cubic platinum (Pt) (space group Fm-3m), substitutional Sn on the Pt site at the 1/2⟨110⟩ 60° dislocation, b = 1/2⟨110⟩, ξ ∥ ⟨110⟩, (111) glide plane, defect repeated periodically every 8.3 Å along the line by GGA-PBEsol => distance from Sn to its nearest atom (at the core) 2.68 Å, Löwdin charge of Sn (at the core) -0.20 e, distance of its best site from the core's centre 2.2 Å, excess Voronoi volume of its best site in the clean core 7.7 %